Task: estimate the r²SCAN result for HgCd2S2Se (P3m1) (+1.6% biaxial strain in the (0001) plane).
Answer: volume per atom 27.3 A^3/atom

Task: estimate the SCAN result for InAu4Sb (F-43m) (at 2 GPa).
Answer: volume per atom 19.8 A^3/atom

Task: estimate the PBE+D3(BJ) result for GaSb3Te6 (Cm) (remark: doubtful).
Answer: density of electronic states g(E) within roughly 0.2 eV on either side of the Fermi level 0.110 states/eV per atom

Task: estimate the PBE result for AuCu2Pt (F-43m).
Answer: volume per atom 14.7 A^3/atom

Q: What does optB86b-vdW give for NiCo2Cu3 (P-3m1)?
A: The net magnetization is 0.53 Bohr magnetons per atom.

Task: estimate the PET-OMat-S+D3(BJ) (machine-learned potential) result for Zr2Al2O7 (C2/m) (at 4 GPa).
Answer: volume per atom 12.0 A^3/atom

Q: What does SevenNet-l3i5 (machine-learned potential) give for GaAl2As3 (P3m1)?
A: The volume per atom is 23.7 A^3/atom.

Q: What does PBEsol give for Cd2MgSe3 (P3m1) (+3% uniaxial strain along [1-100])?
A: The volume per atom is 27.6 A^3/atom.

Q: What does r²SCAN give for AlTi (P-6m2) (remark: without LO-TO splitting)?
A: The highest Γ-point phonon frequency is 353 1/cm.

Q: What does SevenNet-l3i5 (machine-learned potential) give for Al4NiPd2Co (I4mm)?
A: The formation enthalpy is -0.72 eV atom⁻¹.

Task: estimate the MACE-MPA-0 (machine-learned potential) result for TiAl2CaO6 (P4/mmm).
Answer: single-crystal elastic constant C44 104.5 GPa, ν_H 0.245, polycrystalline longitudinal sound velocity 9.186 km/s, transverse wave speed c_T in a polycrystalline solid 5.335 km/s and Debye characteristic temperature from elastic data 823.8 K

Q: What does PBEsol give for MnKCsH6 (F-43m) (remark: without LO-TO splitting)?
A: The highest Γ-point phonon frequency is 1695 1/cm.

Q: What does PET-MAD-S 1.6+D3(BJ) (machine-learned potential) give for ZnMgAsI (P3m1)?
A: The single-crystal elastic constant C44 is 4.47 GPa and the ν_H is 0.314.

Q: What does LDA give for a sheet of Zr2VSe6 (remark: doubtful)?
A: The density of electronic states g(E) within roughly 0.2 eV on either side of the Fermi level is 0.490 states/eV per atom.

Task: estimate the MACE-MPA-0 (machine-learned potential) result for GaCuNiTi (P4mm).
Answer: formation enthalpy -0.27 eV atom⁻¹

Q: What does rev-vdW-DF2 give for Sn3PbGe4Si4 (Cm) (-0.5% uniaxial strain along [010])?
A: The density of electronic states g(E) within roughly 0.4 eV on either side of the Fermi level is 0.065 states/eV per atom.